Calculated properties

r²SCAN+rVV10 gives PbLaO2(NO3) (space group Cm, monoclinic) an average electron effective mass of 3.70 m_e. r2SCAN predicts that Mg2HfIn4 (space group Cmmm) has an optical absorption per unit volume of a small spherical particle in water between 400 and 700 nm of 14 μm²/μm³ and an optical absorption per unit volume of a small spherical particle in water between 700 and 1350 nm of 4.2 μm²/μm³. r²SCAN+rVV10 shifted to the HSE06 gap gives KCuPuBr5 (space group C2/c) a long-wavelength refractive index of 1.86, a high-frequency dielectric constant of 3.46, an index of refraction at 589 nm of 1.95, a zero-frequency electronic birefringence Δn(0) of 0.056, a birefringence Δn at 589 nm of 0.089 and a direct-transition absorption onset at α = 1 × 10⁴ cm⁻¹ of 2.77 eV. r²SCAN+rVV10 predicts that Fr2YInBr6 (space group Fm-3m, cubic) has a hull distance of 34 meV per atom, a ρ of 4.65 g/cc and a ΔH_f (incl. SOC) of -1.819 eV atom⁻¹.